Calculated properties

formula & space group & method & magnetic moment [μB/atom] \\
\hline
Al$_{3}$IrTi$_{2}$ & P6$_{3}$/mmc & r²SCAN & 0.39 \\
Cs2KCeF6 & Fm-3m & r2SCAN+U & 0.10 \\
NpSrNa$_{2}$F$_{8}$ & I$\bar{4}$m2 & r2SCAN+U & 0.25 \\
CePd2Al & Pnma & r²SCAN & 0.00 \\
PuCaCs$_{2}$I$_{6}$ & Fm$\bar{3}$m & r2SCAN+U & 0.60 \\
SnGa$_{2}$Sr$_{8}$ & C2/m & r²SCAN & 0.18 \\
VCu$_{2}$Fr$_{2}$Te$_{4}$ & C222 & r2SCAN+rVV10 & 0.11 \\
AmAl$_{2}$Cl$_{8}$ & P2/c & r2SCAN+rVV10 & 0.64 \\
Ni$_{3}$Fe$_{2}$TiP$_{6}$O$_{24}$ & R3 & r2SCAN+U & 0.00 \\
LiUCl5 & C2/c & r2SCAN+U & 0.29 \\
Al19CrO30 & P1 & r2SCAN+U & 0.06 \\
ZnRuCr & I4mm & r²SCAN & 0.00 \\